Y2Ru3Ge (R-3m) / r2SCAN / bulk modulus 148 GPa
Ge2Te3 (P-31m) / r²SCAN+rVV10 / bulk modulus 17 GPa